First-principles data

* BeHg3S4 (I-42m): r²SCAN max. EO coefficient rij 13.7 pm/V, largest EO figure of merit n³r 306 pm/V, maximum n³r/ε with ε along the applied field 15.8 pm/V
* F7LaZr (P21): r²SCAN max. EO coefficient rij 0.51 pm/V, largest EO figure of merit n³r 1.68 pm/V, maximum n³r/ε with ε along the applied field 0.20 pm/V
* Cd2MgTe4Zn (I-4): r²SCAN and r²SCAN+rVV10 max. EO coefficient rij 4.75 pm/V, largest EO figure of merit n³r 84.0 pm/V, maximum n³r/ε with ε along the applied field 8.81 pm/V
* β-BiKP2Se6: r²SCAN and r²SCAN+rVV10 max. EO coefficient rij 27.4 pm/V, largest EO figure of merit n³r 635 pm/V, maximum n³r/ε with ε along the applied field 22.2 pm/V
* N2SnSr (I-42d): r²SCAN max. EO coefficient rij 3.32 pm/V, largest EO figure of merit n³r 48.1 pm/V, maximum n³r/ε with ε along the applied field 2.64 pm/V
* Ba2MgSb2 (Cmc21): r²SCAN and r²SCAN+rVV10 max. EO coefficient rij 2.08 pm/V, largest EO figure of merit n³r 53.8 pm/V, maximum n³r/ε with ε along the applied field 3.63 pm/V
* F2OSn (Pca21): r²SCAN and r²SCAN+rVV10 max. EO coefficient rij 2.35 pm/V, largest EO figure of merit n³r 11.8 pm/V, maximum n³r/ε with ε along the applied field 0.75 pm/V
* In2SeTe3Zn (P1): r²SCAN and r²SCAN+rVV10 max. EO coefficient rij 7.26 pm/V, largest EO figure of merit n³r 180 pm/V, maximum n³r/ε with ε along the applied field 15.5 pm/V
* CdMg2S3 (Fdd2): r²SCAN max. EO coefficient rij 1.33 pm/V, largest EO figure of merit n³r 11.6 pm/V, maximum n³r/ε with ε along the applied field 1.65 pm/V
* Al3N4Sc (Cm): r²SCAN max. EO coefficient rij 2.08 pm/V, largest EO figure of merit n³r 21.9 pm/V, maximum n³r/ε with ε along the applied field 2.36 pm/V
* Cd4SeTe3 (Pmm2): r²SCAN and r²SCAN+rVV10 max. EO coefficient rij 5.98 pm/V, largest EO figure of merit n³r 119 pm/V, maximum n³r/ε with ε along the applied field 11.3 pm/V
* BABF (P-62c): r²SCAN max. EO coefficient rij 1.18 pm/V, largest EO figure of merit n³r 5.26 pm/V, maximum n³r/ε with ε along the applied field 0.60 pm/V